DFT results

TaWSe2Te2 [P3m1] by r²SCAN (remark: doubtful: it includes the strain energy of another functional's geometry) -> formation energy from the elements -0.43 eV/atom
Ba4HfO6 [R-3c] by PBE0@PBE -> calculated bandgap 5.37 eV
ZnSnO2 [P4mm] by PBE+D3(BJ) (remark: doubtful) -> average volume per atom 16.7 A^3/atom
TeGeO4 [Cmmm] by SevenNet-0 (machine-learned potential) -> modulus of rigidity (Hill average) 62.93 GPa, Young's modulus (Voigt–Reuss–Hill average) 168.0 GPa
Te3MoO12 [R-3], (0001) plane strained biaxially by -0.5% by PBE -> strain energy Es 0.507 meV/atom, ⟨σ∥⟩ (tension positive) -0.992 GPa
LuGaAl2O6 [R3] by PBE (remark: doubtful) -> hole eff. mass (directional harmonic avg.) 2.200 m₀
ordered Ba0.5Sr0.5TiO3 [Amm2], (001) plane strained biaxially by +2.4% by r²SCAN -> average volume per atom 12.9 A^3/atom
InAlPAs [R3m], +4.5% shear strain between [1-100] and [0001] by GFN1-xTB (tight binding) (remark: without LO-TO splitting) -> highest Γ-point phonon frequency 382 cm⁻¹
AlB5N6 [Amm2], under 4.5 GPa pressure by rev-vdW-DF2 -> average volume per atom 8.9 A^3/atom
ordered In0.2Ga0.8As [R3m], under 4 GPa pressure by PET-OMat-S (machine-learned potential) -> average volume per atom 23.5 A^3/atom
CoZrP2 [P4/nmm], +3% uniaxial strain along [001] by MACE-MPA-0 (machine-learned potential) -> lowest zone-centre optic mode frequency (negative when imaginary) 77.10 cm⁻¹
cubic RbPbBr3 by PBE+D3(BJ) (remark: without LO-TO splitting) -> highest Γ-point phonon frequency 108 cm⁻¹
cubic YSn3, uniaxial strain ∥ [111]: -1.2% by CHGNet 0.3.0 (machine-learned potential) -> average volume per atom 26.2 A^3/atom
ScLuTa2O8 [P2] by PET-OMat-S (machine-learned potential) -> average volume per atom 12.3 A^3/atom
Si5C3Ge2 [Imm2], (001) plane strained biaxially by +2% by PET-OMat-S (machine-learned potential) -> average volume per atom 14.4 A^3/atom
anatase TiO2 by GFN1-xTB (tight binding) -> total energy with respect to the rutile-type structure 68.00 meV/atom
MoTe2, 2D slab by MS2 -> calculated minimum direct band gap 1.232 eV
MgSnO2 [P4mm] by PBE+D3(BJ) -> ΔE relative to the Imma configuration 24.34 meV/atom
In2GeSnO7 [Cm] by MACE-MPA-0+D3(BJ) (machine-learned potential) (remark: without LO-TO splitting) -> highest Γ-point phonon frequency 856 cm⁻¹
ordered NiGe0.5Si0.5 [Pmm2], uniaxial strain ∥ [001]: +1.6% by PBEsol -> DOS near EF (about ±0.2 eV) 0.317 states/eV per atom, mean magnitude of the group velocity on the Fermi surface 5.956 10⁵ m/s, uniaxial stress (+ tensile, − compressive) 4.266 GPa
PAsO4 [Pnma] by r²SCAN+D3(BJ) -> electron band mass 1.18 m₀
ordered MoS0.25Se0.25Te1.5 [Pm] by rev-vdW-DF2 -> electron band mass 0.55 m₀
Ga3P2As [I-4m2], on the lattice of In3P2As by PBE -> B0 18 GPa
ordered W0.5Mo0.5S2, 2D slab by r²SCAN -> ionization potential 5.89 eV
Y2GaSn2As [Amm2], uniaxial strain ∥ [100]: -0.8% by PBE -> longest Y bond length in the first coordination shell 3.424 Å, mean lateral strain ε_lat 0.243 %
Ti2NiAl5 [P2] by PW91 -> DOS near EF (about ±0.2 eV) 0.612 states/eV per atom
NiO2 [Cmcm] by PBE+D3(BJ) -> calculated bandgap 0.00 eV
TaCrP8 [C2] by RPBE -> calculated bandgap 0.00 eV
NbV3O8 [Immm] by PBEsol -> net magnetic moment μ 0.33 Bohr magnetons per atom
PbCl2 [Fm-3m] by PBE0@PBE -> calculated bandgap 5.03 eV; vs experiment: PbCl2 (orthorhombic, Pnma): band gap = 4.88 eV (298 K)
zinc blende Si0.5Ge0.5 by PBEsol -> modulus of rigidity (Hill average) 56.32 GPa, Young's modulus (Voigt–Reuss–Hill average) 137.4 GPa, energy per atom referenced to the P3m1 structure -4.96 meV/atom
NiTe, 2D slab by LDA -> DOS near EF (about ±0.2 eV) 0.931 states/eV per atom